Task: estimate the RPBE result for Co diffusion along the coincidence interface between Cu (111) and the O-terminated (0001) face of α-quartz SiO2 (4:1 coincidence cell, rotation angle 0°, SiO2 strained by 2.8% and 2.8%) (remark: the same calculation in r2SCAN missed its lab check; an idealized interface).
Answer: Co–V pair migration energy along [-101] (Cu sites) 1.01 eV, Co–V pair migration energy along [1-21] (Cu sites) 1.01 eV and diffusion barrier of the Co interstitial or interstitialcy along [1-21] 0.61 eV